1. monoclinic Sc₈Se₃S₄ (C2/m), N-on-S substitution (N_S) (site 3 of 3), 1 out of 8: HSEsol near-Fermi-level density of states (DOS, window half-width ≈ 0.4 eV) 0.341 states/eV per atom
2. monoclinic Ni₇Cu₃ (100) surface (C2/m), 12.3 Å thick: EAM (force field) surface energy 1.9 J/m^2
3. monoclinic Pd₄Cu₃In₂ (001) surface (C2/m), 15.9 Å thick: OFR2 calculated bandgap 0.0 eV
4. orthorhombic SrPtH₄ (Immm), neutral Cu at an interstitial site (Cuᵢ), supercell of 36 atoms: HSE12s calculated widest DOS gap near the Fermi level EF 1.877 eV, calculated E_gap (HOMO-LUMO) 0.000 eV
5. SrZn3 (Pmmn), (100) surface, 10.7 Å film: DFT-LDA near-Fermi-level density of states (DOS, window half-width ≈ 0.2 eV) 0.511 states/eV per atom
6. PtSi2 (Pnnm), (110) surface, 12.3 Å film: TM (remark: doubtful: it includes the strain energy of another functional's geometry) surface energy 1.4 J/m^2
7. Hg3SSe2 (Cc), (010) surface, 6.4 Å film: DFT-LDA (remark: doubtful: it includes the strain energy of another functional's geometry) surface energy 0.3 J/m^2
8. orthorhombic IrPdSi₂ (110) surface (Pmc2₁), 9.0 Å thick: HSEsol calculated bandgap 0.0 eV
9. Sr2Ag2NiO2Se2 (I4/mmm), (100) surface, 7.9 Å film: HSE06 hybrid DFT IP 3.6 eV
10. monoclinic Ca₂C₂At (010) surface (C2/c), 4.2 Å thick: r2SCAN meta-GGA surface energy 0.6 J/m^2
11. orthorhombic Mg₃WN₃ (001) surface (Cmcm), 6.6 Å thick: vdW-DF3-opt2 (remark: doubtful: it includes the strain energy of another functional's geometry) surface energy 1.2 J/m^2
12. tetragonal Pt₃Cu (110) surface (P4/mmm), 9.7 Å thick: HISS near-Fermi-level density of states (DOS, window half-width ≈ 0.2 eV) 0.653 states/eV per atom
13. monoclinic Pt₂Fe₂NiSi₂ (Cm): SevenNet-0 (machine-learned potential) E_form -0.5 eV per atom
14. rhombohedral Rh₃Te₈ (R3̄), I-on-Te substitution (I_Te) (4-fold site), 1 out of 24: r2SCAN meta-GGA energy of substitution 0.7 eV
15. tetragonal Cs₂PtH₄ (100) surface (P4₂/mnm), 12.2 Å thick: DFT (PBEsol) conduction band minimum below the vacuum level 1.3 eV
16. triclinic SnGe (P1̄), Al-on-Sn substitution (Al_Sn) (site 2 of 3), 1 out of 12: r2SCAN meta-GGA energy of substitution 0.2 eV